DFT results

Crystal; System; Functional; Remark; Result
gaseous IrCp(OH2); name: aqua(cyclopentadienyl)iridium; binary-encounter-Bethe (BEB) theory on Hartree-Fock orbitals with an ωB97M-V threshold; "not checked against measurements; Hartree-Fock's electronic state may differ from DFT's; a ground state's spin is unsure"; "electron-impact ionization rate constant (Maxwellian EEDF, Te = 2 eV) 2.7e-15 m³/s; electron-impact ionization rate constant (Maxwellian EEDF, Te = 3 eV) 1.2e-14 m³/s; electron-impact ionization rate constant (Maxwellian EEDF, Te = 5 eV) 4.8e-14 m³/s; electron-impact ionization rate constant (Maxwellian EEDF, Te = 10 eV) 1.8e-13 m³/s"
gaseous Hf(OMe)3(AsH3); name: (arsine)trimethoxohafnium; ωB97M-V//ωB97X-D3(BJ); not checked against measurements; IE_ad 4.50 eV